Q: What does r2SCAN meta-GGA give for O interstitial in amorphous InGaZnO4 (cooling rate 270 K/ps) (at a site where it rests at charge 0 as a peroxide ion, with O bonded to Ga at 2.05 Å, and O bonded to Zn at 1.98 Å, In at 2.28 Å, In at 2.29 Å) (remark: a learned potential made the glass; not checked against measurements, and a related check on crystals missed; a single hole may be bound too weakly; one site in one model; includes a lasting rearrangement of the glass; a lower form of another sort isn't counted)?
A: The effective Hubbard correlation energy U of the defect is -0.25 eV.

Task: estimate the DD-PBE0 on HSE06 geometries result for interstitial Ir in diamond cubic Si in Fd-3m (charge 0, spin 1/2, about Cs symmetry, nucleus: Si with 4 Si at 2.33 to 2.37 Å, 2.33 Å from the atom with the most spin) (remark: the isotropic part lacks core polarization).
Answer: isotropic ²⁹Si hyperfine parameter A_iso 8.00 MHz and axial spin-dipolar term b of the ²⁹Si A-tensor (A∥ = a_iso + 2b) 0.46 MHz

Q: What does optB88-vdW//r2SCAN+rVV10 give for an inhibitor layer of (dimethylamino)dimethyl(octyl)silane (bound by SiMe2(nOct)(NMe2) + H* → SiC10H23* + C2H7N) on methyl-functionalized amorphous SiO2 (model of SiOCH) with 2.8 Si-CH3/nm² and 1.4 OH/nm² (surface cell area 1.45 nm²) (remark: r2SCAN+rVV10 missed its lab check on layers' densities and losses; one more molecule would fit; one patch of a glass that a learned potential made; the slab may have a lower form)?
A: The saturation uptake per unit area, until sites run out or further molecules gain over 0.6 eV less than the first is 0.7 molecules per nm².

Task: estimate the RPBE//rev-vdW-DF2 result for the reaction MoF6* + Zn* → MoF5* + ZnF* on Mo(110) (remark: this method puts whole depositions too far uphill; an adsorbed state has a lower form, perhaps behind a barrier).
Answer: reaction energy with each species adsorbed separately -1.37 eV

Task: estimate the r2SCAN meta-GGA result for an O atom (bonded to 3 In and 1 Ga; 2.94 Å from the defect) at an O vacancy holding two H (charge +2; as one H on metal and a hydroxyl; the missing O was bonded to 3 In; nearest metals In at 2.0 Å, In at 2.2 Å, In at 2.2 Å, Ga at 3.0 Å and Zn at 3.1 Å) in amorphous In-Ga-Zn oxide (In:Ga:Zn = 4:2:3) (remark: such values missed their lab check; a learned potential made the glass).
Answer: nuclear quadrupole coupling constant C_Q of ¹⁷O 2.48 MHz and asymmetry ηQ of the quadrupole coupling tensor 0.34

Q: What does optB88-vdW//r2SCAN+rVV10 give for the reaction MoO2Cl2 → MoO2Cl* + Cl* at a full inhibitor layer of ethanol (bound by EtOH + OH* → C2H5O* + H2O; 5.9 per nm²) on a-HfO2 (6.7 OH/nm²) (surface cell area 1.19 nm²) (remark: not checked against measurements; one patch of a glass that a learned potential made)?
A: The transition-state level, with the zero of energy at the separated reactants is 0.59 eV, the ΔE‡ (from the adsorbed state) is 1.28 eV, the ΔETS = ETS(with inhibitor) − ETS(without inhibitor), best site on each surface is 2.11 eV and the reaction energy with the products still adsorbed, referenced to the separated reactants is 0.49 eV.

Task: estimate the transition-state theory on r2SCAN+rVV10 result for the reaction ethanedithiol → C2H5S2* + H* (by C-H scission; ethanedithiol = 1,2-ethanedithiol) on Ru (0001), bare (in-plane cell area 1.01 nm², pressure of the gas 10 Pa) (remark: this method missed its lab check on sticking probabilities; with estimated vibrations).
Answer: log10 of the frequency factor for reaction of the adsorbed molecule in s⁻¹ at 250 °C 12.9 and log10(k/s⁻¹) from the adsorbed state at 250 °C 8.7

Task: estimate the ωB97M-V//r2SCAN+rVV10 result for the reaction B2H6 → B2H6* (in which its B-H bond parts) on a-Al2O3 (7.2 OH/nm²) (surface cell area 1.11 nm²) (remark: r2SCAN+rVV10 missed its lab check on barriers; one patch of a glass that a learned potential made; the slab has a lower form).
Answer: transition-state level, with the zero of energy at the separated reactants -0.02 eV

Task: estimate the RPBE//rev-vdW-DF2 result for HCN* dissociation to CN* + H* on the IrAl(110) surface exposing both Al and Ir.
Answer: transition-state energy relative to the adsorbed reactant 0.72 eV and ETS − E(gas-phase reactant) 0.22 eV

Task: estimate the transition-state theory on r2SCAN+rVV10 result for the reaction Cl* + H* → HCl(g) (recombinative desorption) at two neighbouring atoms of a step's edge (Ge-Cl and Ge-H) on otherwise H-passivated Si(001)-2×1 surface with non-rebonded SB steps (4.73 nm² supercell) (remark: this method missed its lab check on barriers; a spin crossing wasn't calculated; a state with two lone dangling bonds may have a lower, spin-polarized form; the products lie above the transition state; the saddle may be that of another motion).
Answer: log10 of the rate constant in s⁻¹ at 400 °C -2.7, log10 of the rate constant in s⁻¹ at 600 °C 1.2, log10 of the rate constant in s⁻¹ at 800 °C 3.6 and log10 of the rate constant in s⁻¹ at 1000 °C 5.3

Q: What does r2SCAN meta-GGA give for (Ca, Zr)-codoped w-GaN with Ca on 25% and Zr on 25% of cation sites (zero stress, one Ga24Ca12Zr12N48 special quasirandom structure (SQS)) (remark: the same calculation in r2SCAN+rVV10 missed its lab check)?
A: The basal-plane high-frequency permittivity ε∞,11, 3 ∥ c is 5.95 and the high-frequency dielectric constant parallel to the c axis is 6.06.

Q: What does RPBE ΔSCF on r2SCAN+rVV10 geometries give for a surface Ti atom (bonded to H and 7 Si, and to Si of the adsorbate; 0.1 Å above the adsorbate-free surface's top heavy atom) beside intact adsorbed SiH4 on clean C54-TiSi2(001) (0.64 nm⁻² coverage) (remark: its lab check passed, but had no case like this; the thin slab distorts; the surface is metastable, as it has a lower form; its calibration, in a metal, may not carry over)?
A: The Ti 2p3/2 BE (vs. EF, one-point calibration to experiment) is 453.89 eV.

Q: What does r2SCAN ΔSCF on HSE06 geometries give for an In atom (bonded to 1 O at 2.25 Å and 3 As at 2.59 to 2.65 Å; bonded to the added O; 5.5 Å into the In0.5Ga0.5As from the interface) at O on As's site with added H (charge 0; 4.4 Å into the In0.5Ga0.5As from the interface) in a stack of Al2O3 on As-terminated In0.5Ga0.5As(001) (remark: atoms' shifts narrowly missed their lab check; one small model of the interface; the alloy is an ordered stand-in)?
A: The In 3d CLS vs. the mean BE in the defect-free In0.5Ga0.5As interior is 0.34 eV.

Task: estimate the r2SCAN meta-GGA result for O-deficient antipolar orthorhombic (Pbca) HfO2 with 1.56% of the O sites vacant, uncompensated (in-plane lattice fixed to that of the (001)-oriented polar phase under +2% biaxial strain, own lowest-energy orientation, Hf32O63 supercell) (remark: not checked against measurements).
Answer: film energy relative to the polar orthorhombic phase (Pca2_1) film -19.5 meV per formula unit

Q: What does rev-vdW-DF2//r2SCAN+rVV10 give for the reaction [C2H6N]* + Mo(C6H6)2 → [C2H6N]Mo(C6H6)* + C6H6 at a full inhibitor layer of bis(dimethylamino)dimethylsilane (bound by SiMe2(NMe2)2 → SiC4H12N* + C2H6N*; 1.1 per nm²), less one molecule per cell, on clean (100) surface of TiN (surface cell area 1.78 nm²) (remark: not checked against measurements; from a constrained structure, not a true saddle; its electronic state is in doubt)?
A: The ΔE‡ (from the adsorbed state) is 2.36 eV.